{"compound": "iron monostannide (FeSn)", "space_group": "P6/mmm, No. 191", "method": "DFT (LDA)", "density of states within about 0.2 eV of the Fermi energy [states/eV per atom]": 1.024, "spin polarisation of the electronic states near the Fermi level [%]": -46.30, "maximum site-projected spin moment [Bohr magnetons]": 1.473, "experimental value": "ordered moment = 1.55 μB (for Fe, 4.2 K)"}
{"compound": "LuAsSb", "space_group": "P4/nmm, No. 129", "system": "on the lattice of CeAsSb", "method": "DFT-PBEsol", "remark": "doubtful", "density of states within about 0.2 eV of the Fermi energy [states/eV per atom]": 0.646}
{"compound": "NiAl4", "space_group": "I4/m", "system": "+1.2% biaxial strain in the (001) plane", "method": "DFT-r2SCAN", "density of states within about 0.2 eV of the Fermi energy [states/eV per atom]": 0.407, "strain energy [meV per atom]": 2.446, "mean in-plane stress σ_∥ (positive = tensile) [GPa]": 2.099}
{"compound": "Pd₃AuZn", "space_group": "C2/c, No. 15", "method": "DFT-PBEsol", "density of states within about 0.2 eV of the Fermi energy [states/eV per atom]": 0.468}